Simulation summary

Crystal, Case, Theory, Remark, Isotropic ⁹¹Zr hyperfine coupling a [MHz]
baddeleyite (zirconium oxide), "La substituting for Zr (LaZr), charge +2, spin 3/2, about C1 symmetry, nucleus: Zr with 7 O at 2.03 to 2.33 Å, 5.72 Å from the atom with the most spin", DD-PBE0 on HSE06 geometries, "a lower, rearranged state exists; the isotropic part is numerically unsure by about 3 MHz; the isotropic part lacks core polarization", -2.74